Simulation summary

Compound, Space group, Case, Functional, Result, measured
MoNaO₂, #2, temperature: 300, r²SCAN, κL along c at room temperature (r2SCAN-BTE) 8.00 W m⁻¹ K⁻¹, -
MoTc, P-3m1, (20-21) surface, r²SCAN+rVV10, surface energy γ 3.37 J/m², -
WNbO₄F₂, #123, -, optB86b-vdW, V/N 14.9 Å³ per atom, -
RuSi₂, #64, -, r²SCAN, formation energy from the elements -0.57 eV/atom, "RuSi2 (phase not stated): formation enthalpy = -16 kcal/mol, or -0.231 eV/atom (298 K)"